## NbNiSi (F-43m), on the lattice of MoNiSi
DFT-LDA results
net spin moment: 0.00 μB/atom

## SnReS4 (P3m1)
rev-vdW-DF2 results
net spin moment: 0.14 μB/atom

## Pd2Ni3 (I4/mmm)
DFT (PBEsol) results
net spin moment: 0.54 μB/atom

## NiSn2O5 (Cmcm)
r2SCAN meta-GGA results
net spin moment: 0.00 μB/atom

## Rb4CrS4 (P-43m)
DFT-LDA results
net spin moment: 0.22 μB/atom

## BaMnGa4O8 (Imm2)
r2SCAN meta-GGA results
net spin moment: 0.36 μB/atom

## Eu2AgCuAs2 (P-6m2), on the lattice of Eu2AgCuP2
SCAN results
net spin moment: 2.34 μB/atom

## MgNi3O4 (R-3m), +2.4% biaxial strain in the (11-20) plane
WC results
net spin moment: 0.00 μB/atom

## HfMoO4 (Cmmm)
DFT (PBEsol) results
net spin moment: 0.33 μB/atom

## CoFe (Imma), started as Imma
DFT (PBEsol) results
net spin moment: 2.25 μB/atom
observed: CoFe (Pm-3m): saturation moment per atom 2.5 μB (0 K)

## IrCoAl2 (P4/mmm), +2.4% uniaxial strain along [001]
DFT (PBEsol) results
net spin moment: 0.04 μB/atom

## TaMn6Al3As3 (P-6m2)
DFT (PBEsol) results
net spin moment: 0.88 μB/atom

## LiSr3IrO6 (R-3c), +1% biaxial strain in the (0001) plane, other dimensions held
DFT (PBE) results
net spin moment: 0.18 μB/atom

## CdMnTe2 (P-3m1)
WC results
net spin moment: 1.17 μB/atom

## CaLi9Co2 (P6/mmm)
DFT-LDA results
net spin moment: 0.20 μB/atom

## FeTaSe2Te2 (P-6m2)
HSE03 results
net spin moment: 0.21 μB/atom

## NaVO2F2 (P21/m)
PBE+U results
net spin moment: 0.00 μB/atom

## VNbSe4 (Cmmm), -1% biaxial strain in the (001) plane
MS2 results
net spin moment: 0.27 μB/atom

## Ti4CoSi (P4/mcc)
DFT (PBE) results
net spin moment: 0.00 μB/atom

## CuCo2Ni (P4/mmm)
DFT (PBEsol) results
net spin moment: 0.97 μB/atom

## HfW2VO8 (P2/m)
DFT (PBEsol) results
net spin moment: 0.41 μB/atom

## MnFe2Co (Pmmm), -1.5% uniaxial strain along [100]
DFT (PBE) results
net spin moment: 2.02 μB/atom

## ZnCr2O4 (Fd-3m), spins alternating (001) planes
PBEsol+U results
net spin moment: 0.00 μB/atom

## CsNdO2 (I41/amd)
HSE06 hybrid DFT results
net spin moment: 0.75 μB/atom